DFT results

compound & symmetry & system & functional & remark & result \\
\hline
h-BN & P63/mmc & interstitial As & G0W0@r²SCAN + r²SCAN+rVV10 relaxation energies & a lower state may be missing; the host's gap may be too narrow; not converged with the cell's size; not checked against measurements & ε(-1/0) − E$_{v}$ 3.64 eV; ε(-2/-1) − E$_{v}$ 5.63 eV \\
monoclinic HfO$_{2}$ & - & Mo interstitial defect (Mo$_{i}$), net spin moment: 2 μB for charge +2, 1 μB for charge +1, metastable defect configuration for charge +1 & r2SCAN & this method missed its lab check & ε(+1/+2) − E$_{v}$ 2.77 eV; E$_{c}$ − ε(+1/+2) 1.82 eV \\
In_Te in free-standing monolayer 2H-MoTe$_{2}$ & - & - & dielectric-dependent range-separated hybrid r²SCAN & such values missed their lab check & ε(0/+1) − E$_{v}$ 0.38 eV; E$_{c}$ − ε(0/+1) 1.52 eV; (+1/0) charge transition level relative to the vacuum level -5.02 eV; ε(-1/0) − E$_{v}$ 1.28 eV; E$_{c}$ − ε(-1/0) 0.62 eV; (0/-1) charge transition level relative to the vacuum level -4.12 eV \\
4H-SiC & - & complex formed by a F-for-C substitution and a N-for-C substitution (F$_{C}$–N$_{C}$), minimum-energy configuration at every charge state & HSE06 & not checked against measurements & ε(-1/0) − E$_{v}$ 3.07 eV; pressure dependence of the (0/-1) level above E$_{V}$, d(E$_{T}$ − E$_{V}$)/dP 5 meV/GPa; rate of change with pressure of E$_{C}$ − E$_{T}$ for the (0/-1) level -2 meV/GPa \\
2H-WSe$_{2}$ & - & Re-for-W substitution (Re$_{W}$) & HSE06 & spin-orbit coupling matters here, and is left out; less sure for a partly filled d or f shell & ε(0/+1) − E$_{v}$ 1.02 eV; E$_{c}$ − ε(0/+1) 0.49 eV \\
alpha-Si$_{3}$N$_{4}$ & - & Zn-for-Si substitution (Zn$_{Si}$), substitutional on Wyckoff letter c (multiplicity 6), nitrogen coordination number 4, mean neighbour distance 1.73 Å & r²SCAN with HSE06 band edges + a polaron self-interaction correction & a charge may not be stable; the host's gap may be too narrow & ε(-2/-1) − E$_{v}$ 1.96 eV; E$_{c}$ − ε(-2/-1) 4.17 eV \\
wurtzite GaN & - & Co-for-Ga substitution (Co$_{Ga}$) & HSE06 & less sure for a partly filled d or f shell; the host's gap may be too narrow; this method missed its lab check & ε(-1/0) − E$_{v}$ 1.47 eV; E$_{c}$ − ε(-1/0) 1.75 eV \\
interstitial Te inside the layer in free-standing monolayer GaTe & - & - & dielectric-dependent range-separated hybrid r²SCAN & the same atoms are lower as another defect; such values missed their lab check & ε(0/+1) − E$_{v}$ 0.29 eV; E$_{c}$ − ε(0/+1) 2.54 eV; (+1/0) charge transition level relative to the vacuum level -5.80 eV; ε(-2/0) − E$_{v}$ 2.57 eV; E$_{c}$ − ε(-2/0) 0.26 eV; (0/-2) charge transition level relative to the vacuum level -3.52 eV \\
Ti on Mo's site beside O on S's site in free-standing monolayer 2H-MoS2 & - & - & r²SCAN+rVV10 + spin-orbit coupling & such values missed their lab check & ε(-2/-1) − E$_{v}$ 1.77 eV; E$_{c}$ − ε(-2/-1) -0.04 eV; (-1/-2) charge transition level relative to the vacuum level -4.35 eV \\
ZnInGaO$_{4}$ & R3m & Re-for-In substitution (Re$_{In}$) & HSE06 & spin-orbit coupling matters here, and is left out; less sure for a partly filled d or f shell; the host's gap may be too narrow & ε(+3/+4) − E$_{v}$ 0.43 eV; E$_{c}$ − ε(+3/+4) 2.61 eV; ε(+2/+3) − E$_{v}$ 0.97 eV; E$_{c}$ − ε(+2/+3) 2.07 eV; ε(+1/+2) − E$_{v}$ 1.49 eV; E$_{c}$ − ε(+1/+2) 1.55 eV \\
monoclinic ZrO$_{2}$ & - & complex formed by a F interstitial defect and a H interstitial defect (F$_{i}$–H$_{i}$), minimum-energy configuration at every charge state & DD-r²SCAN & not checked against measurements & ε(0/+1) − E$_{v}$ 1.41 eV; pressure dependence of the (+1/0) level above E$_{V}$, d(E$_{T}$ − E$_{V}$)/dP 26 meV/GPa; rate of change with pressure of E$_{C}$ − E$_{T}$ for the (+1/0) level -24 meV/GPa \\
nitrogen incorporated in place of oxygen in an amorphous oxide of In, Ga and Zn in the atomic ratio 3:1:2 & - & site-averaged value & r2SCAN & a learned potential made the glass; not checked against measurements, and a related check on crystals missed & ε(-1/+1) − E$_{v}$ 0.69 eV \\
ferroelectric LiTaO$_{3}$ & - & As-for-O substitution (As$_{O}$) & HSE06 & the host's gap is unsure; not checked against measurements & ε(+1/+3) − E$_{v}$ 3.92 eV; E$_{c}$ − ε(+1/+3) 1.56 eV; ε(-1/+1) − E$_{v}$ 4.05 eV; E$_{c}$ − ε(-1/+1) 1.44 eV \\
alpha-GeSe & - & C-for-Se substitution (C$_{Se}$) & r²SCAN+rVV10 with HSE06 band edges & - & ε(-2/0) − E$_{v}$ 0.24 eV; E$_{c}$ − ε(-2/0) 1.12 eV \\
cubic diamond (C) & - & complex formed by a B substitutional and a B substitutional (B$_{C}$–B$_{C}$), minimum-energy configuration at every charge state & DD-r²SCAN & - & ε(-1/0) − E$_{v}$ 1.38 eV; pressure dependence of the (0/-1) level above E$_{V}$, d(E$_{T}$ − E$_{V}$)/dP -3 meV/GPa; rate of change with pressure of E$_{C}$ − E$_{T}$ for the (0/-1) level 8 meV/GPa \\
Ga-site Sb in free-standing GaS single layer & - & - & r²SCAN+rVV10 & such values missed their lab check & ε(-1/0) − E$_{v}$ 2.28 eV; E$_{c}$ − ε(-1/0) 0.53 eV; (0/-1) charge transition level relative to the vacuum level -4.22 eV; ε(-2/-1) − E$_{v}$ 3.14 eV; E$_{c}$ − ε(-2/-1) -0.33 eV; (-1/-2) charge transition level relative to the vacuum level -3.35 eV \\